DFT results

Compound; Symmetry; Theory; Remark; Net magnetic moment [μB per atom]
ScGeTe4; Cmc21; r²SCAN0; -; 0.00
zinc-blende AlAs; F-43m; r²SCAN+rVV10; -; 0.00
H2S; Pbcm; r²SCAN+D4; -; 0.00
intermetallic MnSn4; I4/mmm; r²SCAN+rVV10; -; 0.69
lanthanum arsenide (LaAs2); P2_1/c; DFT (r2SCAN); -; 0.00
potassium hafnium oxide (K4Hf5O12); P-3m1; DFT (r2SCAN); -; 0.00
hafnium niobium carbide (Hf4NbC5); R-3m; DFT (r2SCAN); -; 0.00
chalcopyrite-type LiPN2; -; r²SCAN+rVV10; -; 0.00
iron germanide (Fe7Ge); P4/mmm; DFT (r2SCAN); -; 2.28
rubidium telluride (Rb2Te2); Pbam; r²SCAN+rVV10; -; 0.00
Zr15VO32; P1; r²SCAN+U; the magnetic order is undecided; 0.02
GaPSe2S2; P222; hybrid DFT (HSE06); -; 0.00
wolframite-type ScNbO4; P2/c; DFT (r2SCAN); -; 0.00
Pb4Ti2Sb2O13; P1; r²SCAN+rVV10; -; 0.00
Na3BS3; C2/c; DFT (r2SCAN); -; 0.00
Ti2TlC MAX phase; -; DFT (r2SCAN); -; 0.00
Mn5Al; P4/mmm; DFT (r2SCAN); -; 0.00
zirconium zinc nitride (Zr3ZnN); Cmcm; DFT (r2SCAN); -; 0.00
iron silicide (Fe7Si2); P-3m1; DFT (r2SCAN); -; 1.83
hafnium tungsten oxide (HfWO4); C2/m; DFT (r2SCAN); -; 0.00
strontium aluminum oxide (SrAl4O7); C2/c; DFT (r2SCAN); -; 0.00
Ruddlesden–Popper Sr3V2O7; I4/mmm; r²SCANh; -; 0.00
Hf2PbC MAX phase; -; DFT (r2SCAN); -; 0.00
barium niobium oxide (BaNb4O6); P4/mmm; DFT (r2SCAN); -; 0.00